First-principles data

We ran DFT-PBEsol on the (100) surface of tetragonal TmFe₂Si₂ (thulium iron silicide) (No. 139) (film thickness 3.9 Å) and found that its magnetic moment per atom is 0.9 μ_B/atom. When the (001) surface of monoclinic VSnS₄ (vanadium tin sulfide) (No. 14) (film thickness 9.3 Å) is calculated with DFT-PBEsol, the magnetic moment per atom is 0.1 μ_B/atom. When cubic LiBa₂RuO₆ (lithium barium ruthenium oxide) (No. 225) is calculated with DFT (r2SCAN), the magnetic moment per atom is 0.1 μ_B/atom. We ran hybrid DFT (HSE06) on the (101̄0) surface of trigonal IrCo₄Pt intermetallic (No. 164) (film thickness 6.8 Å) and found that its magnetic moment per atom is 1.5 μ_B/atom. When perovskite CaFeO₃ (No. 62) is calculated with DFT-PBEsol, the magnetic moment per atom is 0.6 μ_B/atom. We ran SOGGA on MgCuSiO4 (Imma) and found that its magnetic moment per atom is 0.1 μ_B/atom. We ran DFT (LDA) on the (100) surface of tetragonal CaCo₂P₂ (calcium cobalt phosphide) (No. 129) (film thickness 3.8 Å) and found that its magnetic moment per atom is 0.2 μ_B/atom. We ran DFT (r2SCAN) on a two-dimensional (2D) nanosheet of monoclinic CrMnSe₄ (chromium manganese selenide) (No. 10) (number of layers: 1) and found that its magnetic moment per atom is 0.9 μ_B/atom. We ran DFT-PBEsol on MnGa3 (P42/mnm) and found that its magnetic moment per atom is 0.2 μ_B/atom. We ran SCAN on rhombohedral ordered Na₀.₅Li₀.₅MnCl₃ (No. 146) and found that its magnetic moment per atom is 1.0 μ_B/atom. When the (001) surface of orthorhombic IrCo₆Ni₅ intermetallic (No. 71) (film thickness 15.7 Å) is calculated with DFT-PBEsol, the magnetic moment per atom is 1.2 μ_B/atom. When the (112̄0) surface of trigonal NaTl₂CrCl₆ (sodium thallium chromium chloride) (No. 164) (film thickness 6.9 Å) is calculated with DFT-PBEsol, the magnetic moment per atom is 0.3 μ_B/atom. We ran WC on the (100) surface of Co3Ag2Al (C2/m) (4.1 Å film) and found that its magnetic moment per atom is 0.8 μ_B/atom. When a two-dimensional (2D) nanosheet of orthorhombic VS₂ (vanadium sulfide) (No. 64) (number of layers: 1) is calculated with rev-vdW-DF2, the magnetic moment per atom is 0.3 μ_B/atom. We ran DFT (r2SCAN) on the (001) surface of orthorhombic FeZn₂ intermetallic (No. 63) (film thickness 6.3 Å) and found that its magnetic moment per atom is 0.9 μ_B/atom. We ran hybrid DFT (HSE06) on monoclinic IrPtCo₆Ni₂ intermetallic (No. 6) and found that its magnetic moment per atom is 1.4 μ_B/atom.